Calculated properties

Within PBEsol+SOC, GdZnAsO (P4/nmm) (remark: doubtful) is found to have a max. atomic spin moment ms of 6.720 μ_B and a maximum on-site orbital magnetic moment (absolute value) of 0.030 μ_B.
Within PBEsol, La-site Ta (TaLa) in rhombohedral LaGaO3 (1 out of 8) (remark: doubtful: the result may have an error that comes from the set-up or the analysis) is found to have a max. atomic spin moment ms of 0.791 μ_B.
SrCuF4 (I4/mcm) was studied in r²SCAN, where its max. atomic spin moment ms equals 0.774 μ_B.
The (010) surface of Li3OsO4 (C2/m) (5.8 Å film) was studied in r²SCAN (remark: not the ground state), where its max. atomic spin moment ms equals 1.471 μ_B.